Calculated properties

Task: estimate the RPBE at r2SCAN's lattice result for the complex formed by substitutional B on the Ga site and substitutional Mg on the Ga site in wurtzite gallium(III) nitride [P63mc, hexagonal] (defect charge -1, C1 point symmetry).
Answer: length of the shortest B–N bond at the defect center 1.594 Å